Computed values

Co5Ni6V (space group Immm)
functional: r2SCAN+SOC
orbital magnetic moment of vanadium with spins along the b axis: -0.016 μB
orbital moment μL of V for spins parallel to the c axis: -0.010 μB